{"compound": "Au3Ni4In2", "space_group": "C2/m", "system": "-1% biaxial strain in the (001) plane", "method": "DFT (r2SCAN)", "maximum distance from In to its first-shell neighbors [Å]": 2.933, "strain perpendicular to the (001) plane [%]": 1.158}
{"compound": "InGa3AlSb5", "space_group": "Cm", "system": "+1.5% uniaxial strain along [1-100]", "method": "DFT (r2SCAN)", "maximum distance from In to its first-shell neighbors [Å]": 2.826, "mean lateral strain ε_lat [%]": -0.333}
{"compound": "La3In4Ge2", "space_group": "C2/m", "system": "-3% biaxial strain in the (001) plane", "method": "DFT (r2SCAN)", "maximum distance from In to its first-shell neighbors [Å]": 2.808, "strain perpendicular to the (001) plane [%]": 0.801}
{"compound": "Ni3In2Te2", "space_group": "C2/m", "system": "+1% biaxial strain in the (100) plane", "method": "DFT (r2SCAN)", "maximum distance from In to its first-shell neighbors [Å]": 2.696, "strain perpendicular to the (100) plane [%]": -1.055}